Ti3Mo2In (P4/mmm) by DFT (r2SCAN) → interband ε_2 averaged over 800–2500 nm 33
Na3BaSr2BiSb2 (Amm2) by r2SCAN+rVV10 → ΔH_f -1.01 eV per atom
Ni6AlSi (P4/mmm, no. 123) by DFT (r2SCAN) → mean Ni Bader volume 11.6 Å³, mean Al Bader volume 5.1 Å³, mean Si Bader volume 10.8 Å³
La2Rh7 (R-3m, no. 166) by DFT (r2SCAN) → interband ε_2 at 0.5 eV 106, interband ε_2 at 0.75 eV 63, interband ε_2 at 1 eV 44, interband ε_2 at 1.25 eV 44, interband ε_2 at 1.5 eV 42, interband ε_2 at 2 eV 26
MgCdSe2 (P-4m2, no. 115) by GW (G0W0 from r2SCAN) → calculated smallest valence-to-conduction band separation at the same k-point 3.08 eV, QP weight at the VBM 0.78, CBM quasiparticle weight Z 0.81, calculated E_g^SOC 2.96 eV, calculated smallest same-k valence-to-conduction gap with SOC 2.96 eV
Na4RuH6 (R-3c, no. 167) by r2SCAN shifted to the HSE06 gap → photon energy at which the direct absorption coefficient reaches 1 μm⁻¹ 3.79 eV, calculated energy difference ΔE (absorption onset minus band gap) 0.37 eV, photon energy at which the direct absorption coefficient reaches 10 μm⁻¹ 4.87 eV, direct absorption coefficient at 589 nm 0.00 per μm, ideal solar cell efficiency for a 0.5 μm thick absorber with direct absorption only 0.4 %
KSr2AcSe4 (P2/m, no. 10) by r2SCAN+rVV10 → atomic volume 31.6 Å^3/atom
HfZrNbPd (P4mm, no. 99) by DFT (r2SCAN) → unscreened Drude ħω_p 5.11 eV, minimum unscreened ħω_p over polarizations 3.97 eV, lowest plasmon energy 11.89 eV, quasi-static Q_LSPR (−ε_1/ε_2) at 633 nm 0.36, opaque-surface solar absorptance α_sol 35 %, visible light transmittance of a 10 nm film 22 %
Tb2Ru3Si5 (Ibam, no. 72) by DFT (r2SCAN) → atomic volume 16.2 Å^3/atom
LaYAu2 (P4/mmm, no. 123) by DFT (r2SCAN) → average net Bader charge per La atom 1.50 e, average net Bader charge per Y atom 1.72 e, average net Bader charge per Au atom -1.61 e
CsNpBr6 (C2/c) by r2SCAN+rVV10 → closest Np–Br contact distance 2.68 Å, closest Cs–Br contact distance 3.74 Å
Sr3CaN2Cl2 (Cm, no. 8) by hybrid DFT (HSE06) → calculated band gap E_g 3.02 eV